First-principles data

r2SCAN run on TaS2, 2D slab, biaxial strain ε∥ = +2% finished: density of states within about 0.2 eV of the Fermi level = 0.777 states/eV per atom, energy relative to the unstrained cell = 13.38 meV/atom, mean in-plane stress, positive in tension = 3.158 N/m
PBE run on CoCuBaAs2 in I-4m2, tetragonal, -3% (001) biaxial strain finished: density of states within about 0.2 eV of the Fermi level = 0.859 states/eV per atom, spin polarisation near the Fermi level = -18.59 %, largest spin moment on one atom = 0.599 μB, energy relative to the unstrained cell = 9.138 meV/atom, mean in-plane stress, positive in tension = -2.169 GPa
PET-OMat-S (machine-learned potential) run on CuPt-ordered In0.5Al0.5P finished: volume = 23.5 Å³ per atom
PBEsol run on MoS2, 2D slab, biaxial strain ε∥ = +2% finished: work function = 5.82 eV
PBE run on TiSi2O6 in C222, orthorhombic, P2 ordered phase, 33% dissimilar pairs (remark: doubtful: it includes the strain energy of another functional's geometry) finished: energy relative to the C222 order with 67% unlike pairs = 14.37 meV/atom
PBE run on RuCo2O4 in Imma, orthorhombic, uniaxial strain ∥ [010]: -1% finished: density of states within about 0.4 eV of the Fermi level = 0.554 states/eV per atom, spin polarisation near the Fermi level = -13.65 %, largest spin moment on one atom = 2.149 μB, energy relative to the unstrained cell = 0.658 meV/atom, uniaxial stress, positive in tension = -2.031 GPa
PW91 run on ordered NbMoS2.5Se1.5, 2D slab, biaxial strain ε∥ = +3% finished: work function = 5.95 eV
PBE run on rock-salt InSe in Fm-3m, cubic, at a pressure of 1 GPa finished: volume = 25.4 Å³ per atom
PBEsol run on Sn3SiGe4 in R3 finished: volume = 23.2 Å³ per atom
PBE run on VFe2Sn in Fm-3m (remark: not the ground state; doubtful) finished: mean Fermi velocity = 1.477 10⁵ m/s, spin polarisation near the Fermi level = 63.78 %, largest spin moment on one atom = 0.711 μB
MACE-MPA-0 (machine-learned potential) run on NbGaO4 in P21/c, monoclinic finished: lowest optical phonon at the zone centre (negative if imaginary) = -178.6 cm⁻¹
PBE+D3(BJ) run on ZrSe2 in P-3m1, +2% uniaxial strain along [1-100] finished: mean transverse strain = -0.355 %
PBEsol run on LuSc3N in Pm-3m, cubic, cell parameters taken from Sc3InN finished: mean distance to the nearest neighbour = 2.393 Å, mean distance from the Lu site to its 12 nearest neighbours = 3.125 Å
PBE run on Zn3LiB in P6/mmm, hexagonal, at a pressure of 6 GPa finished: density of states within about 0.2 eV of the Fermi level = 0.238 states/eV per atom
SevenNet-0 (machine-learned potential) run on Ni6PtMn in Fm-3m, cubic, -1.2% (111) biaxial strain finished: energy relative to the unstrained cell = 3.393 meV/atom, mean in-plane stress, positive in tension = -3.989 GPa
PBEsol run on Ba2HfZrO6 in P4/mmm finished: shear modulus (Hill average) = 103.4 GPa, Young's modulus (Hill average) = 257.6 GPa, elastic constant C11 = 339.1 GPa, elastic constant C12 = 83.60 GPa, elastic constant C13 = 83.59 GPa